Simulation summary

r²SCAN shifted to the HSE06 gap predicts that monoclinic Na₂LaYS₄ (P2/m) has a refractive index at 589 nm normal to the bc plane of 2.22, a b-axis refractive index at 589 nm of 2.36 and a refractive index at 589 nm for light polarized along c of 2.37. r²SCAN shifted to the HSE06 gap predicts that monoclinic Li₃YSc₂Se₆ (C2/m) has a refractive index along c* at a wavelength of 589 nm of 2.63, a b-axis refractive index at 589 nm of 2.85 and a real part of the refractive index for E ∥ a at 589 nm of 2.85. r²SCAN+U shifted to the HSE06 gap predicts that orthorhombic Ti₂SnTaO₈ (Cmmm) has a real part of the refractive index for E ∥ a at 589 nm of 1.82, a b-axis refractive index at 589 nm of 2.24 and a refractive index at 589 nm for light polarized along c of 1.48. r²SCAN+rVV10 shifted to the HSE06 gap gives CdC2O4·3H2O (P-1) a principal refractive index at 589 nm (44° from b) of 1.58, a principal refractive index at 589 nm (52° from b) of 1.60 and a refractive index (589 nm, 28° from c) of 1.62. r²SCAN+rVV10 shifted to the HSE06 gap gives monoclinic C₁₄H₁₈N₂O₅Zn (C2/c) a refractive index (589 nm, 12° from c) of 1.61, a b-axis refractive index at 589 nm of 1.85 and a RI at 589 nm (vibration direction 15° from a) of 1.86. r²SCAN+rVV10 shifted to the HSE06 gap predicts that orthorhombic Fr₂FeS₂ (Ibam) has a real part of the refractive index for E ∥ a at 589 nm of 2.09, a b-axis refractive index at 589 nm of 2.08 and a refractive index at 589 nm for light polarized along c of 2.72. r²SCAN+rVV10 shifted to the HSE06 gap gives tetragonal rubidium tetrachlorocuprate(II) (P4/mmm) an ordinary index no at 589 nm (E ⊥ c) of 1.74 and a refractive index at 589 nm for light polarized along c of 1.54. r²SCAN shifted to the HSE06 gap + spin-orbit coupling gives rhombohedral Sr₄N₂AtBr (R-3m) an ordinary index no at 589 nm (E ⊥ c) of 2.38 and a refractive index at 589 nm for light polarized along c of 2.42. r²SCAN shifted to the HSE06 gap predicts that Na3In(PO4)2 (P21/c) has a RI at 589 nm (vibration direction 54° from a) of 1.62, a b-axis refractive index at 589 nm of 1.63 and a refractive index (589 nm, 20° from c) of 1.63. r²SCAN shifted to the HSE06 gap predicts that monoclinic aluminium sulphide (C2/m) has a refractive index (589 nm, nearly ⊥ ab plane) of 2.54, a b-axis refractive index at 589 nm of 2.58 and a RI at 589 nm (vibration direction 10° from a) of 2.59. r²SCAN shifted to the HSE06 gap gives Ho2CuB4O10 (P21/c) a b-axis refractive index at 589 nm of 1.78, a RI at 589 nm (vibration direction 14° from a) of 1.83 and a refractive index (589 nm, 14° from c) of 1.84. r²SCAN+rVV10 shifted to the HSE06 gap gives triclinic C₁₈H₁₄Cl₂PdS₂ (P-1) a RI at 589 nm (vibration direction 43° from a) of 1.90, a principal refractive index at 589 nm (39° from b) of 1.92 and a refractive index (589 nm, 27° from c) of 2.03. r²SCAN+rVV10 shifted to the HSE06 gap gives monoclinic CdIn₂Se₂S₂ (C2) a b-axis refractive index at 589 nm of 2.68, a refractive index (589 nm, nearly ⊥ ab plane) of 2.71 and a RI at 589 nm (vibration direction 8° from a) of 2.82. r²SCAN+rVV10 shifted to the HSE06 gap gives monoclinic C₁₀H₆Cd₂Cl₄CuN₄O₄ (C2/c) a RI at 589 nm (vibration direction 11° from a) of 1.63, a b-axis refractive index at 589 nm of 1.78 and a refractive index (589 nm, 22° from c) of 1.86. r²SCAN shifted to the HSE06 gap + spin-orbit coupling predicts that trigonal Y₂H₂IBr₃ (P3m1) has an ordinary index no at 589 nm (E ⊥ c) of 2.25 and a refractive index at 589 nm for light polarized along c of 2.17. r²SCAN+U shifted to the HSE06 gap predicts that trigonal CuCoGaF₆ (P-31c) has an ordinary index no at 589 nm (E ⊥ c) of 1.66 and a refractive index at 589 nm for light polarized along c of 1.64. r²SCAN+U shifted to the HSE06 gap gives 6H-CsNiF3 (P63/mmc) an ordinary index no at 589 nm (E ⊥ c) of 1.61 and a refractive index at 589 nm for light polarized along c of 1.62. r²SCAN shifted to the HSE06 gap gives tetragonal Na₂NiH₄ (I4/mmm) an ordinary index no at 589 nm (E ⊥ c) of 1.86 and a refractive index at 589 nm for light polarized along c of 2.01. r²SCAN shifted to the HSE06 gap predicts that monoclinic SnP₄O₁₂ (C2/c) has a RI at 589 nm (vibration direction 53° from a) of 1.61, a b-axis refractive index at 589 nm of 1.63 and a refractive index (589 nm, 26° from c) of 1.63. r²SCAN shifted to the HSE06 gap gives tetragonal SrMg₂H₆ (P4/mmm) an ordinary index no at 589 nm (E ⊥ c) of 1.88 and a refractive index at 589 nm for light polarized along c of 1.84. r²SCAN+rVV10 shifted to the HSE06 gap gives PuBr2Cl4 (C2/m) a refractive index (589 nm, 47° from c) of 1.84, a b-axis refractive index at 589 nm of 1.89 and a RI at 589 nm (vibration direction 16° from a) of 2.07. r²SCAN shifted to the HSE06 gap gives monoclinic SrZnTi₂O₆ (C2/c) a refractive index (589 nm, 25° from c) of 1.90, a b-axis refractive index at 589 nm of 1.96 and a RI at 589 nm (vibration direction 50° from a) of 1.97. r²SCAN shifted to the HSE06 gap + spin-orbit coupling predicts that rhombohedral scandium sesquitelluride (R-3) has an ordinary index no at 589 nm (E ⊥ c) of 4.09 and a refractive index at 589 nm for light polarized along c of 3.41. r²SCAN+rVV10 shifted to the HSE06 gap gives monoclinic C₇H₁₇NO₂Si (P2₁) a refractive index (589 nm, 27° from c) of 1.56, a b-axis refractive index at 589 nm of 1.59 and a RI at 589 nm (vibration direction 39° from a) of 1.62.